{"formula": "densified SiO₂ glass", "case": "one Kr atom, single-cell bottleneck in a ring containing 8 silicon and 8 oxygen atoms, center-to-nearest-atom distance 1.84 Å in the pristine glass, closest approach 2.57 Å between Kr and O", "xc": "PBE0-D3(BJ) on r2SCAN+rVV10 geometries", "remark": "not checked against measurements; the glass is a bond-switching model", "barrier to permeation (highest point of the easiest path through the glass, relative to the free gas) [eV]": 2.18, "barrier to diffusion (highest point of the easiest path through the glass, relative to the lowest site) [eV]": 2.35}